β-Si3N4(0001) termination carrying 6.0 NH2 + 6.0 NH per nm², surface N atom (bonded to H and Si, and to Hf of the adsorbate; accepting an H bond from N; 0.1 Å above the adsorbate-free surface's top heavy atom) beside the adsorbed product of the step N-H* + HfCp(NMe2)3 → N-Hf(NMe2)3* + CpH, θ = 0.67 nm⁻²; r2SCAN ΔSCF on r2SCAN+rVV10 geometries (remark: its lab check passed, but had no case like this; the product may have lower forms); nitrogen 1s ionisation energy referred to the adsorbate-free surface's vacuum level after calibration against a single measured line 400.25 eV; XPS chemical shift of N 1s from the substrate component -0.17 eV; N 1s CLS in the initial-state approximation, relative to the substrate peak -0.24 eV; final-state contribution to the N 1s core-level shift relative to the substrate peak 0.07 eV
am-SiO2 with a surface OH concentration of 4.1 per nm², N atom (in C4H12NSi; bonded to 2 C and Si; accepting an H bond from O) of the adsorbed product of the step O-H* + SiMe2(NMe2)2 → O-SiMe2(NMe2)* + HNMe2, θ = 0.69 nm⁻²; r2SCAN ΔSCF on r2SCAN+rVV10 geometries (remark: its lab check passed, but had no case like this; one small patch, and a learned potential made the glass; the surface is metastable, as it has a lower form; the product may have lower forms); nitrogen 1s ionisation energy referred to the adsorbate-free surface's vacuum level after calibration against a single measured line 404.63 eV